{"formula": "In₂TeS₄", "sg": "I4/m", "case": "(100) face, 7.3-Å-thick slab", "xc": "HISS+SOC", "calculated band gap E_g [eV]": 3.09}
{"formula": "YAgS₂", "case": "slab cut parallel to the (001) plane, approximately 12 Å thick, indexed in the ordered unit cell, with O on the outermost S sites", "xc": "HSE06", "calculated band gap E_g [eV]": 1.81}
{"formula": "SiGeC₂", "sg": "Pmn2₁", "xc": "N12", "calculated band gap E_g [eV]": 2.02}
{"formula": "PtAg₃Zn₄", "case": "slab cut parallel to the (110) plane, t ≈ 8 Å, outermost Ag atoms replaced with In", "xc": "GAM", "calculated band gap E_g [eV]": 0.00}